First-principles data

We ran r2SCAN on CsBiO2 in C2/c and found that its mean electronic dielectric constant ε$_∞$ is 3.616 and its mean long-wavelength refractive index is 1.902.

When Cd$_2$Mg$_3$ZnSe$_6$ in P1 is calculated with r2SCAN, the B$_0$ is 52 GPa.

We ran PBEsol on RbLaTl2I6 in R3 (remark: without LO-TO splitting) and found that its maximum zone-center phonon frequency (no LO-TO splitting) is 130 1/cm.

We ran PBEsol on MgHg$_5$S$_5$Se in Cm and found that its B$_0$ is 58 GPa.

We ran HSE06 on Al$_7$NP$_6$ in I-4m2 and found that its heat of formation is -0.72 eV/atom.

When CaMn$_2$P$_2$ in P-3m1 is calculated with PBEsol+U+SOC, the electronic density of states near the Fermi level (within about 0.2 eV) is 0.668 states/eV per atom, the maximum atom-resolved spin moment is 1.704 Bohr magnetons and the highest atom-resolved orbital moment m$_L$ in absolute value is 0.009 Bohr magnetons.

When FePt$_4$Ni$_4$ in I4/mmm is calculated with PBEsol, the elastic stiffness constant C$_{13}$ is 200.0 GPa, the elastic stiffness constant C$_{33}$ is 340.7 GPa, the elastic stiffness constant C$_{44}$ is 146.0 GPa, the maximum atom-resolved spin moment is 3.006 Bohr magnetons, the ν$_H$ is 0.315 and the polycrystalline longitudinal sound velocity is 4.984 km s⁻¹.

We ran HSE06 on zinc blende CdTe (at a pressure of 3 GPa) and found that its theoretical direct gap E$_g$,dir is 1.751 eV. As measured, CdTe (zinc blende, F-43m) at ambient pressure has a band gap of 1.5 eV.

We ran HSE06 on Ti2MoRu in P4/mmm and found that its heat of formation is -0.48 eV/atom.

When Cd₂Pb₂SSeTe₂ in No. 6 is calculated with HSE06, the heat of formation is -0.49 eV/atom.

When Cs$_2$YbCl$_4$ in I4/mmm ((001) plane strained biaxially by +1.5%, remaining dimensions unchanged) is calculated with LDA, the frequency of the lowest Γ-point optical mode (negative values denote imaginary frequencies) is 37.30 1/cm.

When MgPdO3 in R-3 is calculated with mTASK, the hole eff. mass (directional harmonic avg.) is 2.941 mₑ.